First-principles data

CuAu-I ordered In₀.₅Ga₀.₅As [P4̄m2, tetragonal] by HSEsol, of the electrons alone, at long wavelengths -> birefringence magnitude 0.008, index of refraction 3.394
TiV₂O₄ [Fd3̄m, cubic] by HSE06, on the structure from r²SCAN+U, of the electrons alone, at long wavelengths -> birefringence magnitude 0.000, index of refraction 2.441
ZnMo₂O₇ [P2₁, monoclinic] by r²SCAN, of the electrons alone, at long wavelengths -> birefringence magnitude 0.104, index of refraction 1.768
ordered Sc₀.₂₅Al₀.₇₅N [Cm, monoclinic] by r²SCAN, of the electrons alone, at long wavelengths -> birefringence magnitude 0.051, index of refraction 2.193